Computed values

[WC] Co3Tc in Pm-3m: density of states N(E) averaged over approximately EF ± 0.4 eV = 1.480 states/eV per atom, spin polarization ratio near the Fermi energy = 10.72 %, maximum local spin moment = 0.388 Bohr magnetons, alloy formation energy referenced to the Fm-3m phases of technetium and cobalt = 79.22 meV atom⁻¹
[DFT (r2SCAN)] PdIn in Pm-3m: density of states N(E) averaged over approximately EF ± 0.4 eV = 0.319 states/eV per atom
[DFT (PBE)] TiTaNb2N4 in P3m1, ε_biaxial = +1.5%, strain plane (0001): density of states N(E) averaged over approximately EF ± 0.4 eV = 0.315 states/eV per atom
[DFT (PBE)] HfMoCN in P3m1, neutral Hf-on-Mo antisite, 36-atom cell: density of states N(E) averaged over approximately EF ± 0.4 eV = 0.407 states/eV per atom